Compound, Case, Functional, Remark, Result
"amorphous mixed oxide of indium, gallium and zinc in the atomic proportions 1:3:6", "O atom (bonded to 1 In and 2 Zn; 3.76 Å from the defect) at an O vacancy holding one H (charge +1; as H on metal; the missing O was bonded to 4 Zn; nearest metals Zn at 2.0 Å, Zn at 2.0 Å, Zn at 2.9 Å, Zn at 2.9 Å and Zn at 3.3 Å)", LAK on r²SCAN geometries, such values missed their lab check; a learned potential made the glass, quadrupole coupling C_Q of ¹⁷O 4.68 MHz
amorphous In-Ga oxide (In:Ga = 2:1), "O atom (bonded to 2 In and 2 Ga; 3.91 Å from the defect) at an O vacancy holding two H (charge +2; as one H on metal and a hydroxyl; the missing O was bonded to 4 In; nearest metals In at 2.1 Å, In at 2.2 Å, In at 2.5 Å, In at 2.6 Å and Ga at 3.6 Å)", LAK on r²SCAN geometries, such values missed their lab check; a learned potential made the glass, quadrupole coupling C_Q of ¹⁷O -2.68 MHz
amorphous InGaZnO4 quenched at 270 K/ps, "O atom (bonded to 2 In, 1 Ga and 1 Zn; 3.92 Å from the defect) at an O vacancy with one H 4.0 Å away (charge +1; as H on metal; the missing O was bonded to 1 In and 2 Zn; the metals nearest to the vacant site are Zn at 1.8 Å, In at 2.2 Å, Zn at 2.3 Å, In at 2.8 Å and Ga at 3.1 Å)", r²SCAN, such values missed their lab check; a learned potential made the glass; includes a lasting rearrangement of the glass, quadrupole coupling C_Q of ¹⁷O 2.43 MHz; field-gradient asymmetry η 0.74
amorphous In-Ga-Zn oxide (In:Ga:Zn = 2:3:1), "O atom (bonded to 2 In and 2 Zn; 3.87 Å from the defect) at interstitial H (charge -1; as H on metal; nearest metals Ga at 1.7 Å, In at 1.9 Å, Ga at 2.8 Å, Ga at 3.0 Å and Ga at 3.0 Å)", LAK on r²SCAN geometries, such values missed their lab check; a learned potential made the glass; usually not the lowest form at this charge, quadrupole coupling C_Q of ¹⁷O -2.78 MHz